Simulation summary

r2SCAN+U gives Ba2NiMnClF7 (space group P21/m) an effective density of valence states at 300 K of 7.5e+20 per cm³, a distance to the next valence band of its spin of 0.00 eV and a distance to the valence top of the other spin of 1.59 eV.
r2SCAN meta-GGA gives intermetallic Y6InAl2 (space group Immm) an absorption of a small sphere in water (400 to 700 nm) of 23 μm²/μm³ and an absorption of a small sphere in water (700 to 1350 nm) of 5.6 μm²/μm³.
r2SCAN+rVV10 predicts that barium palladium antimonide (BaPd2Sb2) (space group I4/mmm) has an electrons per atom (filled shells, Ba 5p) of 6.0, a band centre from the Fermi level (filled shells, Ba 5p) of -13.48 eV, an electrons per atom (filled shells, Pd 4d) of 9.4, a band centre from the Fermi level (filled shells, Pd 4d) of -3.01 eV, an electrons per atom (filled shells, Sb 5s) of 1.7 and a band centre from the Fermi level (filled shells, Sb 5s) of -9.52 eV.
r2SCAN meta-GGA gives intermetallic CaPd4Ag (space group F-43m) an absorption of a small sphere in water (400 to 700 nm) of 24 μm²/μm³ and an absorption of a small sphere in water (700 to 1350 nm) of 5.0 μm²/μm³.
r2SCAN+rVV10 predicts that TlInZrBr6 (space group P-31c) has an electrons per atom (filled shells, Tl 6s) of 2.0, a band centre from the valence band top (filled shells, Tl 6s) of -4.07 eV, an electrons per atom (filled shells, Tl 6p) of 0.8, an electrons per atom (filled shells, In 5s) of 1.9, a band centre from the valence band top (filled shells, In 5s) of -2.14 eV and an electrons per atom (filled shells, In 5p) of 0.8.
r2SCAN+rVV10 gives RbAg2BrCl2 (space group P21/m) a mean electron mass of 0.51 m_e.
r2SCAN meta-GGA predicts that intermetallic Mg2NiIn3 (space group Cmcm) has a field gradient Vzz (Mg) of 1.98 ×10²¹ V/m², a field gradient's asymmetry (Mg) of 0.11, a quadrupole coupling size (Mg) of 9.52 MHz, a highest NQR line (Mg) of 2.85 MHz, a field gradient Vzz (Ni) of 1.24 ×10²¹ V/m² and a field gradient's asymmetry (Ni) of 0.58.
r2SCAN meta-GGA predicts that intermetallic Zr4Fe2In5 (space group P2/m) has an energy of formation of -0.3 eV/atom.
r2SCAN meta-GGA predicts that FrOCN (space group Ima2) has a bulk over shear modulus of 2.67, a longitudinal sound speed of 2.36 km/s, a transverse sound speed of 1.18 km/s, a mean sound speed of 1.32 km/s, a Debye temperature of 139 K and a minimum lattice thermal conductivity of 0.33 W/(m K).
r2SCAN meta-GGA predicts that intermetallic Ti6NbRh5 (space group Immm) has a resistivity times mean free path along worst axis of 22.4 ×10⁻¹⁶ Ω m².
r2SCAN meta-GGA predicts that C4H8AgBF4S2 (space group P-1) has a r2SCAN gap without the coupling of 3.15 eV.
r2SCAN meta-GGA predicts that sodium calcium titanium phosphide (Na4Ca2TiP4) (space group Cc) has an electron density of states mass of 0.85 m_e, an effective density of conduction states at 300 K of 2e+19 per cm³, a distance to the next conduction band of 0.30 eV, a hole mass of 2.7 m_e, a hole density of states mass of 4.9 m_e and an effective density of valence states at 300 K of 2.7e+20 per cm³.
r2SCAN meta-GGA gives LiMg2Rh (space group Fm-3m) an electrons per atom (filled shells, Rh 4d) of 9.1 and a band centre from the Fermi level (filled shells, Rh 4d) of -1.95 eV.
r2SCAN meta-GGA predicts that CdZn4Se5 (space group I-4m2) has an electron density of states mass of 0.12 m_e, an effective density of conduction states at 300 K of 1.1e+18 per cm³, a distance to the next conduction band of 1.65 eV, a hole mass of 0.73 m_e, a hole density of states mass of 1.6 m_e and an effective density of valence states at 300 K of 5e+19 per cm³.
r2SCAN meta-GGA predicts that sodium rhodium titanium oxide (Na2Rh2TiO6) (space group C2/m) has a nearest neighbours (Ti–O) of 1.97 Å, a nearest neighbours (Rh–O) of 2.05 Å and a nearest neighbours (Na–O) of 2.37 Å.
r2SCAN+rVV10 gives rubidium lithium strontium chloride (RbLiSrCl4) (space group P21/m) a hole mass (along b) of 0.55 m_e, a hole mass (at 6° from a) of 14 m_e and a hole mass (at 6° from the normal to the ab plane) of 38 m_e.
r2SCAN meta-GGA gives Mg(HF2)2 (space group Fddd) a volume of 8 Å³/atom.
r2SCAN meta-GGA predicts that intermetallic BaSrLa2Ir (space group P4/mmm) has a width of hyperbolic range of 0.00 eV and a mean interband ε2 from 800 to 2500 nm of 27.
r2SCAN+rVV10 gives cesium erbium sulfide (CsEr5S8) (space group C2/m) a hole mass (along b) of 0.94 m_e, a hole mass (normal to the bc plane) of 1.0 m_e and a hole mass (along c) of 3.3 m_e.
r2SCAN+rVV10 predicts that NaAcOBr2 (space group P4/nmm) has an electrons per atom (filled shells, Br 4p) of 5.5 and a band centre from the valence band top (filled shells, Br 4p) of -1.16 eV.
r2SCAN meta-GGA predicts that EuLu2O4 (space group Pnma) has a bulk modulus of 135 GPa.
r2SCAN meta-GGA predicts that iron nickel boride (Fe2NiB2) (space group P4/mbm) has a states at the Fermi level per eV per atom of its element (Fe 3d) of 0.66, a states at the Fermi level per eV per atom of its element (Ni 3d) of 0.42 and a states at the Fermi level per eV per atom of its element (B 2p) of 0.17.
r2SCAN meta-GGA predicts that intermetallic YMg15 (space group P-6m2) has an electrons per atom (filled shells, Y 4d) of 3.2 and a band centre from the Fermi level (filled shells, Y 4d) of -1.13 eV.
HSE06 hybrid DFT predicts that sodium lanthanum bromide (NaLaBr4) (space group P2/c) has a theoretical band gap of 5.0 eV.